Simulation summary

transition-state theory on r²SCAN+rVV10 predicts that the reaction C4H9S* → C4H9* + S* at a full inhibitor layer of butanethiol (bound by BuSH → C4H9S* + H*; 5.1 per nm²) on clean TiSi2(001) with the C54 structure (1.57 nm² supercell) (remark: this method missed its lab check on layers' densities and losses; the products may lie far above their lowest places; the slab has a lower form; with estimated vibrations) has a log kb (base 10, backward reaction, s⁻¹) at 250 °C of 9.0.
transition-state theory on optB88-vdW//r²SCAN+rVV10 predicts that the reaction C8H20NSi* → CH2* + C7H18NSi* at a full inhibitor layer of (tert-butyl)(dimethylamino)dimethylsilane (bound by SiMe2(tBu)(NMe2) → SiC8H20N* + ½ H2; 1.9 per nm²) on bare Ru(0001) (1.57 nm² cell) (remark: r2SCAN+rVV10 missed its lab check on layers' densities and losses; other bonds change too; the products may lie far above their lowest places; with estimated vibrations) has a log kb (base 10, backward reaction, s⁻¹) at 250 °C of 11.2.